{"compound": "ZnSc₂Si", "space_group": "No. 123", "system": "at 3 GPa", "method": "PET-OMAD-S (machine-learned potential)", "remark": "doubtful: it relaxed to a cell whose proportions differ from the given one's by over 8%", "V/N [A^3/atom]": 16.9}